formula & space group & system & theory & result \\
\hline
Cl1 Sb1 Se1 & R-3m & two-dimensional (2D) nanosheet, layer count 3 & HSE06+D3 & ⟨dNN⟩ 2.790 angstrom; thickness between the outermost atoms 15.82 angstrom; mean layer spacing 6.310 angstrom \\
Ir3 Mo1 Ti4 & I4/mmm & (1 0 0) surface, 4.4 Å thick film & r2SCAN & ⟨dNN⟩ 2.546 angstrom; slab thickness between the outermost nuclei 2.206 angstrom; closest atom–atom distance 2.530 angstrom \\
Ti2In5 & - & (100) film, about 10 Å thick, with Zn for the outermost In & PBEsol & ⟨dNN⟩ 2.826 angstrom; thickness between the outermost atoms 8.653 angstrom; substituent–host nearest-neighbor distance in the film 2.686 angstrom \\
Fe1 Mg1 Sc2 & P4/mmm & (1 1 0) surface, 8.8 Å thick film & r2SCAN & ⟨dNN⟩ 2.699 angstrom; slab thickness between the outermost nuclei 6.727 angstrom; closest atom–atom distance 2.478 angstrom \\
Cu1 Ni2 Ru1 & P-6m2 & (11-20) surface, 5.1 Å thick film & PBEsol & ⟨dNN⟩ 2.425 angstrom; slab thickness between the outermost nuclei 3.679 angstrom; closest atom–atom distance 2.414 angstrom \\
In2 Te1 & - & thin (100)-oriented layer, ca. 9 Å thick, outermost indium exchanged for silver & PBEsol & ⟨dNN⟩ 2.785 angstrom; thickness between the outermost atoms 6.682 angstrom; substituent–host nearest-neighbor distance in the film 2.719 angstrom \\
HfZrN2 & P-6m2 & (11-20) surface, 7.9 Å film & r2SCAN & ⟨dNN⟩ 2.156 angstrom; slab thickness between the outermost nuclei 6.338 angstrom; closest atom–atom distance 2.063 angstrom \\
BaCuBSe3 & C2/m & (001) surface, 21.2 Å film & HSE06 & ⟨dNN⟩ 2.231 angstrom; slab thickness between the outermost nuclei 19.25 angstrom; closest atom–atom distance 1.921 angstrom \\
BaSiF6 (barium silicofluoride) & Fm-3m & (1 1 0) surface, 6.0 Å thick film & HSE06 & ⟨dNN⟩ 1.781 angstrom; slab thickness between the outermost nuclei 5.347 angstrom; closest atom–atom distance 1.620 angstrom \\
I1 O6 Pt1 Rb1 & P312 & (11-20) surface, 10.4 Å thick film & HSE06 & ⟨dNN⟩ 1.958 angstrom; slab thickness between the outermost nuclei 10.26 angstrom; closest atom–atom distance 1.753 angstrom \\
Ca6PdBi2 & P-62m & (10-10) surface, 21.7 Å film & r2SCAN & ⟨dNN⟩ 3.177 angstrom; slab thickness between the outermost nuclei 20.16 angstrom; closest atom–atom distance 3.009 angstrom \\
Ag1 La2 Sr1 & P4mm & (1 1 0) surface, 10.6 Å thick film & r2SCAN & ⟨dNN⟩ 3.246 angstrom; slab thickness between the outermost nuclei 8.537 angstrom; closest atom–atom distance 3.089 angstrom \\